Q: What does rev-vdW-DF2 give for SiCl* on Si-terminated CoSi2(111)?
A: The shortest bond from adsorbate Si to surface Si is 2.47 Å, the shortest bond from adsorbate Si to surface Co is 2.50 Å and the Si-Cl bond length within the adsorbate is 2.08 Å.

Task: estimate the rev-vdW-DF2 result for SiH2I on the Ni/Si-terminated (111) surface of NiSi.
Answer: shortest bond from adsorbate Si to surface Si 2.35 Å, Si-H bond length within the adsorbate 1.49 Å and Si-I bond length within the adsorbate 2.50 Å

Task: estimate the rev-vdW-DF2 result for SiClI* on Si-terminated NiSi2(111) (remark: some starts fell apart, so it may be short-lived).
Answer: shortest bond from adsorbate Si to surface Si 2.43 Å, Cl-Si bond length within the adsorbate 2.11 Å and Si-I bond length within the adsorbate 2.54 Å

Task: estimate the rev-vdW-DF2 result for SiICH3 on Si-terminated hexagonal MoSi2(10-11).
Answer: shortest bond from adsorbate Si to surface Si 2.38 Å, shortest bond from adsorbate Si to surface Mo 2.50 Å, shortest bond from adsorbate I to surface Si 2.86 Å, C-H bond length within the adsorbate 1.10 Å, C-Si bond length within the adsorbate 1.89 Å and Si-I bond length within the adsorbate 2.68 Å

Task: estimate the rev-vdW-DF2 result for Si2* on Si-terminated NbSi2(10-12).
Answer: shortest bond from adsorbate Si to surface Si 2.33 Å, shortest bond from adsorbate Si to surface Nb 2.53 Å and Si-Si bond length within the adsorbate 2.32 Å

Q: What does rev-vdW-DF2 give for SiH3SiH2 on the Si-terminated TiSi2(111) slab (Strukturbericht C54, initial Cl adatom density 10.3 per nm²) (A = 1.36 nm²) (remark: the surface itself rearranges; the layer rearranges into a higher form than its reference, and a lower one may exist; the layer has a lower arrangement that the search missed; may include a further rebuilding of the surface)?
A: The shortest bond from adsorbate Si to surface Si is 2.39 Å, the longest Si-H bond length within the adsorbate is 1.50 Å and the Si-Si bond length within the adsorbate is 2.35 Å.

Task: estimate the rev-vdW-DF2 result for SiH2CH3 adsorbed on Si-terminated tetragonal WSi2(112) (remark: some starts fell apart, so it may be short-lived).
Answer: shortest bond from adsorbate Si to surface Si 2.35 Å, C-H bond length within the adsorbate 1.10 Å, C-Si bond length within the adsorbate 1.88 Å and Si-H bond length within the adsorbate 1.50 Å

Q: What does rev-vdW-DF2 give for SiHBr adsorbed on Si-terminated ZrSi2(021) (axes c < a < b)?
A: The shortest bond from adsorbate Si to surface Si is 2.41 Å, the shortest bond from adsorbate Si to surface Zr is 3.30 Å, the Si-H bond length within the adsorbate is 1.50 Å and the Si-Br bond length within the adsorbate is 2.29 Å.